Relaxed structures from a DFT study of the reaction O-H* + Co(acac)3 → O-Co(acac)2* + Hacac (first ligand exchange) on α-cristobalite SiO2(101) with 4.9 single silanols per nm²

They can include metastable forms and reference structures, such as a clean host or a free molecule. Learned potentials proposed many of the starting structures, and made any amorphous part.

A slab (C10CoH29O68Si32), relaxed in r2SCAN+rVV10 with the first 40 atoms held:
140
Lattice="12.8567 0 0 -2.0524 12.6918 0 0 0 27.5" pbc="T T F"
H 7.08 2.814 6
H 3.353 5.987 6
H -0.375 9.16 6
H 8.755 12.333 6
H 1.73 0.184 6.474
H 10.859 3.357 6.474
H 7.132 6.53 6.474
H 3.405 9.703 6.474
O 5.86 1.102 7.332
O 2.133 4.275 7.332
O 11.262 7.448 7.332
O 7.535 10.621 7.332
Si 6.589 2.542 7.355
Si 2.862 5.715 7.355
Si -0.866 8.888 7.355
Si 8.264 12.061 7.355
Si 2.254 0.294 7.843
O 9.266 0.518 7.774
Si 11.383 3.467 7.843
O 5.539 3.691 7.774
Si 7.656 6.64 7.843
O 1.812 6.864 7.774
Si 3.929 9.813 7.843
O 10.942 10.037 7.774
O 0 2.816 7.898
O 9.129 5.989 7.898
O 5.402 9.162 7.898
O 1.675 12.335 7.898
Si 5.232 0.017 8.345
O 2.383 1.84 8.29
Si 1.505 3.19 8.345
O 11.512 5.013 8.29
Si 10.634 6.363 8.345
O 7.785 8.186 8.29
Si 6.907 9.536 8.345
O 4.058 11.358 8.29
O 7.806 2.577 8.414
O 4.078 5.75 8.414
O 0.351 8.923 8.414
O 9.48 12.096 8.414
Si 10.777 11.238 8.849
Si 9.103 1.718 8.859
O 10.408 2.672 8.865
Si 5.377 4.896 8.857
O 6.684 5.844 8.864
Si 1.649 8.068 8.851
O 2.956 9.016 8.864
O -0.776 12.192 8.865
O 5.28 0.645 9.828
O 1.508 3.8 9.843
O 10.657 6.991 9.829
O 6.976 10.17 9.817
O 10.561 10.656 10.34
O 8.902 1.165 10.365
O 5.168 4.376 10.374
O 1.429 7.519 10.352
O 5.52 8.478 11.214
Si 6.281 9.911 11.24
O 1.74 11.66 11.194
Si 4.61 0.368 11.265
O 0.051 2.154 11.297
Si 0.861 3.561 11.302
O 9.229 5.305 11.261
Si 10.012 6.729 11.277
O 5.238 11.107 11.505
O 3.606 1.59 11.593
O 8.978 7.92 11.626
O -0.128 4.783 11.662
Si 9.343 1.31 11.917
Si 5.642 4.55 11.914
Si 1.945 7.712 11.874
Si 11.062 10.846 11.865
O 3.417 7.081 12.036
O 10.823 0.702 12.143
O 7.118 3.93 12.111
O -0.319 10.232 12.057
O 2.071 9.271 12.298
Si 1.215 10.641 12.345
O -1.705 12.406 12.273
O 5.738 0.325 12.418
Si 12.365 1.092 12.398
O 9.44 2.866 12.366
O 2.031 3.528 12.42
Si 8.668 4.28 12.389
O 5.756 6.097 12.387
O 11.173 6.747 12.397
Si 4.941 7.494 12.372
O 7.435 9.931 12.377
O 8.304 0.48 12.835
Si 3.372 2.689 12.759
Si -0.342 5.929 12.796
O 0.922 6.931 12.847
Si 8.749 9.064 12.751
O 10.037 10.042 12.829
Si 5.005 12.122 12.757
O 4.613 3.725 12.851
O 5.142 8.226 13.813
O 1.339 11.387 13.784
O 12.508 1.715 13.895
O 8.954 4.928 13.862
H 4.94 9.18 13.857
H 8.755 5.863 13.996
O 4.79 11.192 14.04
H 0.519 2.053 14.147
H 3.321 0.978 14.161
O 3.117 1.922 14.173
O 8.505 8.337 14.19
O -0.51 5.294 14.276
H 11.496 4.876 14.444
H 2.115 11.237 14.355
H 7.606 8.439 14.527
H 9.226 11.643 14.564
H 6.982 3.018 14.96
C 9.022 11.894 15.609
O 6.765 11.289 15.694
C 7.58 12.262 15.731
O 6.884 0.584 15.812
C 9.247 0.915 15.838
C 7.928 1.339 15.84
H 10.024 1.666 15.833
H 11.727 0.023 15.892
C 7.571 2.792 15.852
H 8.454 3.423 15.863
Co 4.947 11.482 15.85
O 3.077 11.317 15.968
H 9.229 10.999 16.196
H 0.612 12.392 16.232
H 0.597 10.647 16.333
H 6.937 3.003 16.715
C 0.909 11.549 16.86
C 2.395 11.554 17.028
O 5.219 11.447 17.691
H 0.398 11.618 17.817
C 2.953 11.788 18.285
C 4.315 11.667 18.561
H 2.281 11.985 19.107
C 4.814 11.757 19.972
H 5.568 12.543 20.037
H 5.306 10.82 20.236
H 4.012 11.957 20.678

A slab (C10CoH29O68Si32), relaxed in r2SCAN+rVV10 with the first 40 atoms held:
140
Lattice="12.8567 0 0 -2.0524 12.6918 0 0 0 27.5" pbc="T T F"
H 7.08 2.814 6
H 3.353 5.987 6
H -0.375 9.16 6
H 8.755 12.333 6
H 1.73 0.184 6.474
H 10.859 3.357 6.474
H 7.132 6.53 6.474
H 3.405 9.703 6.474
O 5.86 1.102 7.332
O 2.133 4.275 7.332
O 11.262 7.448 7.332
O 7.535 10.621 7.332
Si 6.589 2.542 7.355
Si 2.862 5.715 7.355
Si -0.866 8.888 7.355
Si 8.264 12.061 7.355
Si 2.254 0.294 7.843
O 9.266 0.518 7.774
Si 11.383 3.467 7.843
O 5.539 3.691 7.774
Si 7.656 6.64 7.843
O 1.812 6.864 7.774
Si 3.929 9.813 7.843
O 10.942 10.037 7.774
O 0 2.816 7.898
O 9.129 5.989 7.898
O 5.402 9.162 7.898
O 1.675 12.335 7.898
Si 5.232 0.017 8.345
O 2.383 1.84 8.29
Si 1.505 3.19 8.345
O 11.512 5.013 8.29
Si 10.634 6.363 8.345
O 7.785 8.186 8.29
Si 6.907 9.536 8.345
O 4.058 11.358 8.29
O 7.806 2.577 8.414
O 4.078 5.75 8.414
O 0.351 8.923 8.414
O 9.48 12.096 8.414
Si 10.777 11.238 8.849
Si 9.103 1.718 8.86
O 10.408 2.672 8.865
Si 5.377 4.895 8.857
O 6.684 5.844 8.864
Si 1.649 8.068 8.851
O 2.956 9.016 8.864
O -0.776 12.192 8.865
O 5.28 0.646 9.828
O 1.509 3.802 9.842
O 10.656 6.992 9.828
O 6.977 10.17 9.817
O 10.561 10.656 10.34
O 8.902 1.165 10.366
O 5.167 4.374 10.374
O 1.428 7.52 10.353
O 5.519 8.48 11.214
Si 6.282 9.911 11.24
O 1.743 11.661 11.198
Si 4.611 0.37 11.266
O 0.052 2.155 11.291
Si 0.861 3.563 11.3
O 9.228 5.306 11.259
Si 10.012 6.73 11.277
O 5.24 11.109 11.504
O 3.607 1.591 11.594
O 8.979 7.922 11.627
O -0.13 4.784 11.659
Si 9.344 1.311 11.919
Si 5.642 4.55 11.913
Si 1.944 7.712 11.874
Si 11.062 10.848 11.865
O 3.417 7.082 12.035
O 10.825 0.706 12.145
O 7.118 3.93 12.11
O -0.319 10.233 12.057
O 2.07 9.271 12.299
Si 1.214 10.641 12.347
O -1.703 12.408 12.271
O 5.742 0.33 12.416
Si 12.369 1.095 12.396
O 9.439 2.867 12.365
O 2.03 3.531 12.418
Si 8.667 4.282 12.388
O 5.756 6.097 12.384
O 11.173 6.748 12.397
Si 4.941 7.494 12.371
O 7.434 9.931 12.378
O 8.308 0.478 12.84
Si 3.371 2.691 12.758
Si -0.342 5.929 12.795
O 0.922 6.93 12.847
Si 8.75 9.066 12.752
O 10.036 10.045 12.83
Si 5.006 12.124 12.755
O 4.612 3.727 12.852
O 5.143 8.221 13.814
O 1.335 11.385 13.788
O 12.519 1.722 13.89
O 8.955 4.931 13.859
H 4.936 9.172 13.862
H 8.757 5.866 13.993
O 4.779 11.196 14.039
H 0.533 2.054 14.139
H 3.316 0.981 14.163
O 3.109 1.925 14.172
O 8.506 8.34 14.192
O -0.509 5.292 14.275
H 11.501 4.868 14.442
H 2.118 11.244 14.352
H 7.606 8.436 14.525
H 9.221 11.674 14.568
H 7.009 3.105 15.027
C 9.025 11.947 15.609
O 6.772 11.339 15.671
C 7.583 12.317 15.736
O 6.893 0.652 15.833
Co 4.948 11.509 15.843
H 11.733 0.08 15.872
C 9.253 0.968 15.873
C 7.935 1.404 15.878
H 10.035 1.713 15.884
C 7.598 2.86 15.913
H 8.485 3.485 15.933
O 3.081 11.344 15.975
H 9.234 11.064 16.212
H 0.596 10.694 16.333
H 0.632 12.441 16.273
H 6.967 3.063 16.78
C 0.92 11.58 16.881
C 2.407 11.565 17.043
O 5.232 11.406 17.686
H 0.413 11.633 17.84
C 2.973 11.762 18.302
C 4.335 11.619 18.568
H 2.308 11.947 19.133
C 4.844 11.679 19.976
H 5.6 12.462 20.048
H 5.337 10.736 20.219
H 4.049 11.868 20.692

A slab (C10CoH29O68Si32, net moment 2 μB), relaxed in r2SCAN+rVV10 with the first 40 atoms held:
140
Lattice="12.8567 0 0 -2.0524 12.6918 0 0 0 27.5" pbc="T T F"
H 7.08 2.814 6
H 3.353 5.987 6
H -0.375 9.16 6
H 8.755 12.333 6
H 1.73 0.184 6.474
H 10.859 3.357 6.474
H 7.132 6.53 6.474
H 3.405 9.703 6.474
O 5.86 1.102 7.332
O 2.133 4.275 7.332
O 11.262 7.448 7.332
O 7.535 10.621 7.332
Si 6.589 2.542 7.355
Si 2.862 5.715 7.355
Si -0.866 8.888 7.355
Si 8.264 12.061 7.355
Si 2.254 0.294 7.843
O 9.266 0.518 7.774
Si 11.383 3.467 7.843
O 5.539 3.691 7.774
Si 7.656 6.64 7.843
O 1.812 6.864 7.774
Si 3.929 9.813 7.843
O 10.942 10.037 7.774
O 0 2.816 7.898
O 9.129 5.989 7.898
O 5.402 9.162 7.898
O 1.675 12.335 7.898
Si 5.232 0.017 8.345
O 2.383 1.84 8.29
Si 1.505 3.19 8.345
O 11.512 5.013 8.29
Si 10.634 6.363 8.345
O 7.785 8.186 8.29
Si 6.907 9.536 8.345
O 4.058 11.358 8.29
O 7.806 2.577 8.414
O 4.078 5.75 8.414
O 0.351 8.923 8.414
O 9.48 12.096 8.414
Si 10.778 11.238 8.849
Si 9.103 1.717 8.86
O 10.408 2.672 8.865
Si 5.377 4.895 8.856
O 6.683 5.844 8.865
Si 1.649 8.068 8.851
O 2.955 9.017 8.864
O -0.775 12.192 8.865
O 5.277 0.649 9.826
O 1.509 3.803 9.842
O 10.658 6.994 9.828
O 6.971 10.17 9.818
O 10.567 10.657 10.341
O 8.904 1.165 10.368
O 5.163 4.371 10.371
O 1.433 7.52 10.353
O 5.507 8.493 11.224
Si 6.279 9.919 11.244
O 1.747 11.664 11.207
Si 4.608 0.377 11.264
O 0.051 2.157 11.292
Si 0.858 3.566 11.298
O 9.221 5.313 11.257
Si 10.008 6.734 11.275
O 5.245 11.125 11.509
O 3.599 1.595 11.591
O 8.977 7.929 11.62
O -0.133 4.789 11.655
Si 9.349 1.321 11.92
Si 5.642 4.548 11.908
Si 1.945 7.713 11.877
Si 11.063 10.85 11.868
O 3.416 7.082 12.046
O 10.827 0.709 12.148
O 7.116 3.924 12.099
O -0.317 10.239 12.07
O 2.072 9.272 12.298
O -1.702 12.41 12.274
O 5.742 0.347 12.411
Si 12.37 1.098 12.399
O 9.448 2.878 12.356
O 2.026 3.536 12.419
Si 8.662 4.285 12.384
O 5.761 6.097 12.371
O 11.168 6.751 12.396
Si 4.942 7.492 12.375
O 7.433 9.935 12.379
Si 1.217 10.642 12.353
Si 8.748 9.068 12.749
O 8.313 0.497 12.849
Si 3.368 2.697 12.755
O 4.607 3.733 12.848
Si -0.347 5.931 12.792
O 0.917 6.933 12.846
O 10.036 10.045 12.829
Si 5.009 12.149 12.751
O 5.158 8.201 13.825
O 1.339 11.38 13.8
O 12.525 1.725 13.892
O 8.939 4.931 13.857
H 4.942 9.147 13.894
H 8.739 5.865 13.993
O 4.768 11.234 14.045
H 3.272 0.972 14.137
H 0.535 2.073 14.131
O 3.111 1.925 14.168
O 8.504 8.336 14.186
O -0.515 5.29 14.27
H 2.167 11.326 14.306
H 11.493 4.866 14.433
H 7.602 8.426 14.517
H 9.288 11.566 14.589
H 7.388 3.443 15.502
O 6.841 11.423 15.588
C 9.122 11.89 15.619
Co 5.036 11.654 15.812
C 7.708 12.353 15.759
O 7.11 0.905 15.939
H 9.83 12.679 15.854
C 9.477 1.003 16.018
O 3.159 11.699 15.979
C 8.192 1.562 16.07
H 10.322 1.671 16.102
H 0.63 11.672 16.185
C 8.019 3.032 16.291
H 8.964 3.568 16.307
H 9.284 11.016 16.252
H 3.059 0.676 16.458
C 1.094 12.364 16.887
C 2.548 12.055 17.044
H 7.491 3.182 17.236
O 5.293 11.387 17.647
H 0.574 12.348 17.841
C 3.151 12.147 18.302
C 4.457 11.735 18.549
H 2.533 12.428 19.141
C 4.976 11.637 19.95
H 5.311 10.615 20.138
H 5.85 12.283 20.051
H 4.226 11.916 20.686
